DFT-r2SCAN gives Zr2SnGeO8 [I-42m] (remark: doubtful: it includes the strain energy of another functional's geometry) an E_mix (ref. Zr3GeO8 and Sn3GeO8, both I-42m) of 23.19 meV atom⁻¹.